Calculated properties

* Mo2S5Te3W2 (P3m1, No. 156), neutral Te monovacancy (site 2 of 3), 48-atom supercell: rVV10 calculated highest occupied to lowest unoccupied eigenvalue gap 0.000 eV
* InGa5N2As4 (Pm), Bi substituting for As (site 3 of 4), 1 in 8: DFT (r2SCAN) calculated highest occupied to lowest unoccupied eigenvalue gap 0.000 eV
* As3In6P2Sb (P1, No. 1), S-on-P substitution (site 1 of 2), on 1 of 4 sublattice sites: hybrid DFT (HSE06) calculated highest occupied to lowest unoccupied eigenvalue gap 0.000 eV
* BiO8SbY2 (Cmmm, No. 65): HSEsol calculated highest occupied to lowest unoccupied eigenvalue gap 1.783 eV